Simulation summary

low-density amorphous InGaZnO$_4$ (5.53 g/cm³), Ga atom (bonded to 4 O; 3.97 Å from the defect) at an O vacancy holding one H (charge +1; as H on metal; the missing O was bonded to 3 In and 1 Ga; nearest metals Ga at 1.9 Å, In at 2.5 Å, In at 2.5 Å, In at 2.6 Å and Ga at 3.3 Å)
functional: DFT (r2SCAN)
remark: such values missed their lab check; a learned potential made the glass
quadrupole coupling C_Q of ⁷¹Ga: 23.7 MHz
field-gradient asymmetry η: 0.89